Computed values

baddeleyite (zirconium(IV) oxide), Pb dopant on a Zr site (PbZr), in its lowest form at each charge | HSEsol (remark: the supercell may bias an open shell's anisotropy; not checked against measurements) | rate of change of the formation energy with equibiaxial tensile strain in (001), charge +1, Fermi level at the top of the valence band: -57 meV/% | first derivative of the defect formation energy with respect to tensile strain, [100] uniaxial stress, q = +1, Fermi level pinned at the top of the valence band: -2 meV/%
InGaZnO$_4$ (indium gallium zinc oxide) in P2/m, monoclinic, defect pair of a N dopant on an O site and a N dopant on an O site (NO–NO), with its cations ordered, in its lowest form at each charge | DD-r²SCAN (remark: the spin is unsure; the supercell may bias an open shell's anisotropy; not checked against measurements) | rate of change of the formation energy with equibiaxial tensile strain in (001), charge +2, Fermi level at the top of the valence band: 14 meV/% | first derivative of the defect formation energy with respect to tensile strain, [100] uniaxial stress, q = +2, Fermi level pinned at the top of the valence band: -18 meV/%
HfO2 in Pca21, F on O's site next to a vacancy of O, in its lowest form at each charge | DFT (r2SCAN) (remark: the supercell may bias an open shell's anisotropy; not checked against measurements) | biaxial strain coefficient of the formation energy, (001) plane, tensile strain positive, charge state q = 0: 11 meV/% | formation energy change per unit tensile strain under [100] uniaxial stress, defect charge 0: 12 meV/%
beta-Si3N4 in P63/m, Pd on Si's site, in its lowest form at each charge | DD-r²SCAN (remark: the spin is unsure; the supercell may bias an open shell's anisotropy; not checked against measurements) | rate of change of the formation energy with equibiaxial tensile strain in (001), charge -1, Fermi level at the top of the valence band: -276 meV/% | strain sensitivity of the defect formation energy under [100] uniaxial tensile stress, signed minimum over orientations (q = -1, Fermi level at VBM): -127 meV/% | max ∂E$_{form}$/∂ε for [100] uniaxial stress, tension positive, maximum taken over orientations, charge state q = -1, ε$_F$ = VBM: -37 meV/%